DFT results

At the HSE06 on r2SCAN geometries level, an In atom (neighbours O at 2.01, 2.01, 2.05 and 2.08 Å; nearest metal In at 3.06 Å; 2.52 Å from the defect) at an O vacancy (charge +2; the missing O was bonded to 4 In; nearest metals In at 2.4 Å, In at 2.5 Å, In at 2.5 Å, In at 2.7 Å and Zn at 3.5 Å) in a-In-Zn-O (cation ratio In:Zn = 2:1) (remark: such values missed their lab check, which had only other elements; a learned potential made the glass) shows a quadrupole coupling C_Q of ¹¹⁵In of 274 MHz and a field-gradient asymmetry η of 0.20.
At the HSE06 on r2SCAN geometries level, an In atom (bonded to 4 O at 2.03 to 2.12 Å) in a-In-Zn-O (cation ratio In:Zn = 5:1) (quenched structure 7, no defects) (remark: such values missed their lab check, which had only other elements; a learned potential made the glass) shows a quadrupole coupling C_Q of ¹¹⁵In of 325 MHz.